DFT results

Formula  Symmetry  Functional  Spectral reflectance R(λ) at 450 nm [%]  Spectral reflectance R(λ) at 550 nm [%]  Spectral reflectance R(λ) at 633 nm [%]  Spectral reflectance R(λ) at 650 nm [%]
CrMn2FeN  P4/mmm  r2SCAN  46  49  47  46
Li13In3  Fd-3m  r2SCAN  53  65  83  84
Ca6Ag5Bi  Immm  r2SCAN  53  55  55  55
CuAg2Au  P4/nmm  r2SCAN  55  74  90  92